At the DFT-HSE06 level, a P dopant on an Al site (PAl) in a-O-Al (40 at.% Al, balance O) (⟨…⟩ over sites) (remark: this method missed its lab check; a learned potential made the glass; often inside a band) shows a vertical CTL (0 → +1) vs. VBM of 0.20 eV and a vertical defect level below Ec, charge state 0 to +1 of 5.26 eV.
According to DFT-HSE06, a Ti dopant on a Hf site (TiHf) in a-O-Hf-Si (16.7 at.% Hf and 16.7 at.% Si, balance O) (⟨…⟩ over sites) (remark: this method missed its lab check; a learned potential made the glass) has a vertical CTL (+1 → 0) vs. VBM of 2.57 eV, a vertical defect level below Ec, charge state +1 to 0 of 3.39 eV, a vertical CTL (0 → -1) vs. VBM of 5.16 eV, a vertical defect level below Ec, charge state 0 to -1 of 0.77 eV, a vertical CTL (-1 → 0) vs. VBM of 2.43 eV and a vertical defect level below Ec, charge state -1 to 0 of 3.51 eV.